Computed values

r2SCAN+rVV10 gives Ca/Hf co-substituted wurtzite AlN with cation-site fractions of 16.7% Ca and 16.7% Hf ((0001) film at -2% biaxial strain, one quasi-random Al32Ca8Hf8N48 cell) (remark: not checked against measurements) a √(C33^D/ρ) of 7.67 km/s.

ωB97M-V//ωB97X-D3(BJ) predicts that Cl⁺ elimination from GaCl(NH2)⁺ in vacuum to yield Ga(NH2) (remark: not checked against measurements) has a D(0 K) of 7.95 eV.

r²SCAN gives Sc on Si's site next to interstitial C in 4H-SiC in P63mc (4H polytype, charge -2, Cs symmetry, local vibrational mode: the 2nd highest of 3, mainly a stretch of Si-C) a harmonic vibrational frequency of 1045 1/cm, a harmonic vibrational wavenumber after ¹²C → ¹³C isotopic substitution of the defect's C of 1029 1/cm and a harmonic vibrational frequency with carbon-13 substituted for carbon-12 at a neighboring site 1.38 Å from the defect's carbon atom of 1029 1/cm.

B2GP-PLYP-D3(BJ)//ωB97X-D3(BJ) gives the gas-phase dissociation InMe(NH3) → InMe + NH3 (remark: not checked against measurements) an energy required to break the bond at T = 0 K of 0.32 eV.

HSE06 on r2SCAN geometries predicts that an O atom (bonded to 2 Ga; to 3 Ga without the defect; 1.71 Å from the defect) at interstitial H (charge -1; as a hydroxyl; nearest metals Zn at 2.3 Å, Ga at 2.3 Å, Ga at 2.5 Å, Ga at 2.6 Å and Zn at 2.9 Å) in non-crystalline InGaZnO4 (remark: such values missed their lab check; a learned potential made the glass; it may ionize in a larger cell; metals trap two of the electrons, and in HSE06 such forms are almost never as stable as charge +1) has an oxygen-17 quadrupolar coupling C_Q of -4.73 MHz.

HSE06+rVV10 on r2SCAN+rVV10 geometries gives isolated Ir atom on a suspended pristine GaSe monolayer (remark: the same calculation in r2SCAN+rVV10 missed its lab check; may not be converged) an energy of the transition state for crossing the sheet, with the free atom as zero of -1.56 eV.

CCSD(T)//ωB97X-D3(BJ) predicts that the gas-phase dissociative electron attachment e⁻ + Nb(NtBu)H → Nb(NtBu) + H⁻ (remark: not checked against measurements; some of this molecule's thresholds have a large triples correction) has a thermochemical threshold at 0 K of 2.13 eV.

GGA-PBEsol gives the band of the Si-H stretch of SiH3 bonded to Si (2 modes per cell) at the reacting site after the step Si2H6(g) → Si2H5* + H* (at two bonded surface atoms (bare Ge and bare Ge)) on (110)-oriented silicon with hydrogen surface termination outside the reaction site (1.3 nm² cell) (remark: the product may have lower forms) a d_avg of the bonds involved in the stretching mode of 1.501 Å.